DFT results

Q: What does MS2 give for a sheet of TaS2 (remark: doubtful: the cell's symmetry or starting geometry may have kept it from a lower structure)?
A: The D(E) averaged from about 0.4 eV below to about 0.4 eV above E_F is 0.625 states/eV per atom.

Task: estimate the HSE06+D3(BJ) result for P_S (next to 3 W) in VW3S6Se2 (space group Imm2, No. 44) (1-in-12 replacement).
Answer: D(E) averaged from about 0.4 eV below to about 0.4 eV above E_F 0.285 states/eV per atom